Calculated properties

[SevenNet-0 (machine-learned potential)] Y2BiSbO8 (space group Cmmm) (remark: without LO-TO splitting): top zone-centre optical mode = 667 cm⁻¹
[LDA] NbRu2Al (space group Fm-3m), Bi substituting for Al, 1 in 8: density of states within about 0.4 eV of the Fermi energy = 0.503 states/eV per atom